| crystal | symmetry | case | method | result |
|---|---|---|---|---|
| tetragonal Ti4MoCu3 | P4/mmm, tetragonal | at the lattice parameters of Ti4MoRu3 | hybrid DFT (HSE06) | theoretical energy gap 0.00 eV |
| triclinic La4Al3GaO12 | P-1, triclinic | - | hybrid DFT (HSE06) | theoretical E_g (direct) 5.524 eV |